First-principles data

When a ruthenium-for-rhodium substitution (Ru_Rh) in Sc₃Rh₂In₃ intermetallic (P6̄2m, no. 189) (1 of 6 replaced) is calculated with PET-OMat-S (machine-learned potential), the substitution energy is 1.11 eV.
When a lutetium-for-hafnium substitution (Lu_Hf) (8-fold site) in Hf₃GeO₈ (I4̄2m, no. 121) (1 of 12 replaced) is calculated with r2SCAN, the lattice constant a is 4.997 Å, the lattice constant c is 10.50 Å, the mean distance from the doped site to its 8 nearest neighbours is 2.282 Å and the change in volume per atom is 1.089 %.